Simulation summary

amorphous oxide of In and Zn in the atomic ratio 2:1, In atom (with a share of the trapped electrons; neighbours O at 2.10, 2.15 and 2.28 Å; H at 1.95 Å; nearest metal In at 2.89 Å; 1.83 Å from the defect) at an O vacancy with one H 3.3 Å away (charge -1; as H on metal; the missing O was bonded to 3 In and 1 Zn; the metals nearest to the vacant site are In at 1.8 Å, In at 1.9 Å, In at 2.0 Å, In at 3.4 Å and In at 3.5 Å); LAK ΔSCF on r²SCAN geometries (remark: not checked against measurements; a learned potential made the glass; metals trap two of the electrons, and in HSE06 such forms are almost never as stable as charge +1; without the cell's charged background, about 0.2 eV higher per unit of positive charge); In 3d core-level binding energy shift relative to the In average in the defect-free film -0.04 eV
amorphous In-Ga-Zn oxide (In:Ga:Zn = 2:1:2), In atom (neighbours O at 2.06, 2.06, 2.19 and 2.22 Å; H at 1.85 and 2.37 Å; nearest metal In at 3.12 Å; 1.85 Å from the defect) at an O vacancy holding two H (charge 0; as two H on metals; the missing O was bonded to 1 In, 1 Ga and 1 Zn; nearest metals Ga at 1.7 Å, Zn at 2.1 Å, In at 2.2 Å, Zn at 3.4 Å and Ga at 3.5 Å); HSE06 ΔSCF on r²SCAN geometries (remark: not checked against measurements; a learned potential made the glass); In 3d core-level binding energy shift relative to the In average in the defect-free film -0.13 eV
amorphous In₂O₃ (a-In₂O₃), In atom (neighbours O at 2.10, 2.12, 2.13 and 2.23 Å; H at 1.84 Å; nearest metal In at 3.14 Å; 1.84 Å from the defect) at interstitial H (charge -1; as H on metal; nearest metals In at 1.8 Å, In at 2.0 Å, In at 3.1 Å, In at 3.2 Å and In at 3.2 Å); HSE06 ΔSCF on r²SCAN geometries (remark: not checked against measurements; a learned potential made the glass; usually not the lowest form at this charge; without the cell's charged background, about 0.2 eV higher per unit of positive charge); In 3d core-level binding energy shift relative to the In average in the defect-free film -0.29 eV
amorphous oxide of In and Zn in the atomic ratio 5:1, In atom (with a share of the trapped electrons; neighbours O at 2.06, 2.14 and 2.21 Å; nearest metal In at 2.94 Å; 1.52 Å from the defect) at an O vacancy with one H 2.8 Å away (charge -1; as H on metal; the missing O was bonded to 3 In; the metals nearest to the vacant site are In at 1.5 Å, In at 1.9 Å, In at 2.3 Å, In at 2.8 Å and In at 3.4 Å); LAK ΔSCF on r²SCAN geometries (remark: not checked against measurements; a learned potential made the glass; metals trap two of the electrons, and in HSE06 such forms are almost never as stable as charge +1; without the cell's charged background, about 0.2 eV higher per unit of positive charge); In 3d core-level binding energy shift relative to the In average in the defect-free film 0.15 eV
amorphous 5:1:6 indium-gallium-zinc oxide, In atom (neighbours O at 2.03, 2.12, 2.12, 2.25, 2.35 and 2.52 Å; nearest metal In at 3.09 Å), defect-free, quenched sample 7; HSE06 ΔSCF on r²SCAN geometries (remark: not checked against measurements; a learned potential made the glass); In 3d core-level binding energy shift relative to the In average in the defect-free film 0.14 eV
amorphous oxide of In and Zn in the atomic ratio 1:1, In atom (neighbours O at 2.07, 2.11, 2.17 and 2.22 Å; H at 1.88 Å; nearest metal Zn at 3.01 Å; 1.88 Å from the defect) at interstitial H (charge -1; as H on metal; nearest metals In at 1.9 Å, Zn at 2.0 Å, In at 2.2 Å, In at 3.0 Å and In at 3.4 Å); r²SCAN ΔSCF (remark: not checked against measurements; a learned potential made the glass; usually not the lowest form at this charge; includes a lasting rearrangement of the glass; without the cell's charged background, about 0.2 eV higher per unit of positive charge); In 3d core-level binding energy shift relative to the In average in the defect-free film 0.02 eV
amorphous In-Ga-Zn oxide (In:Ga:Zn = 2:3:1), In atom (neighbours O at 2.03, 2.09 and 2.10 Å; H at 1.72 Å; nearest metal In at 3.16 Å; 1.72 Å from the defect) at an O vacancy holding two H (charge 0; as two H on metals; the missing O was bonded to 2 In and 1 Ga; nearest metals Ga at 1.8 Å, In at 2.1 Å, In at 2.5 Å, Ga at 3.0 Å and Zn at 3.0 Å); LAK ΔSCF on r²SCAN geometries (remark: not checked against measurements; a learned potential made the glass); In 3d core-level binding energy shift relative to the In average in the defect-free film 0.18 eV
amorphous In-Ga-Zn oxide (In:Ga:Zn = 3:2:1), In atom (with a share of the trapped electrons; neighbours O at 2.06, 2.20, 2.25, 2.26 and 2.42 Å; nearest metal In at 2.93 Å; 3.33 Å from the defect) at an O vacancy holding one H (charge -1; as H on metal; the missing O was bonded to 2 In and 1 Ga; nearest metals Ga at 1.9 Å, In at 2.3 Å, In at 2.3 Å, In at 3.3 Å and In at 3.5 Å); HSE06 ΔSCF on r²SCAN geometries (remark: not checked against measurements; a learned potential made the glass; it may ionize in a larger cell; metals trap two of the electrons, and in HSE06 such forms are almost never as stable as charge +1; without the cell's charged background, about 0.2 eV higher per unit of positive charge); In 3d core-level binding energy shift relative to the In average in the defect-free film -0.34 eV
amorphous 2:1:3 indium-gallium-zinc oxide, In atom (with a share of the trapped electrons; neighbours O at 2.12, 2.28, 2.34, 2.38 and 2.43 Å; nearest metal Zn at 2.77 Å; 2.74 Å from the defect) at interstitial H (charge -1; as a hydroxyl; nearest metals Zn at 2.5 Å, In at 2.5 Å, Zn at 2.5 Å, Zn at 2.6 Å and In at 2.7 Å); r²SCAN ΔSCF (remark: not checked against measurements; a learned potential made the glass; it may ionize in a larger cell; metals trap two of the electrons, and in HSE06 such forms are almost never as stable as charge +1; without the cell's charged background, about 0.2 eV higher per unit of positive charge); In 3d core-level binding energy shift relative to the In average in the defect-free film -0.82 eV
amorphous InGaZnO₄ (a-InGaZnO₄), In atom (with a share of the trapped electrons; neighbours O at 2.13, 2.26, 2.32, 2.33 and 2.60 Å; nearest metal In at 2.93 Å; 2.01 Å from the defect) at an O vacancy with one H 4.2 Å away (charge -1; as H on metal; the missing O was bonded to 2 In, 1 Ga and 1 Zn; the metals nearest to the vacant site are In at 1.6 Å, In at 2.0 Å, Zn at 2.2 Å, Ga at 3.3 Å and Ga at 3.4 Å); r²SCAN ΔSCF (remark: not checked against measurements; a learned potential made the glass; metals trap two of the electrons, and in HSE06 such forms are almost never as stable as charge +1; without the cell's charged background, about 0.2 eV higher per unit of positive charge); In 3d core-level binding energy shift relative to the In average in the defect-free film -0.58 eV
amorphous oxide of In and Ga in the atomic ratio 2:1, In atom (with a share of the trapped electrons; neighbours O at 2.08, 2.25, 2.28, 2.28 and 2.29 Å; nearest metal In at 3.01 Å; 2.08 Å from the defect) at an O vacancy (charge 0; the missing O was bonded to 3 In and 1 Ga; nearest metals In at 2.0 Å, In at 2.1 Å, In at 2.1 Å, Ga at 2.3 Å and Ga at 4.0 Å); HSE06 ΔSCF on r²SCAN geometries (remark: not checked against measurements; a learned potential made the glass; it may ionize in a larger cell); In 3d core-level binding energy shift relative to the In average in the defect-free film -0.64 eV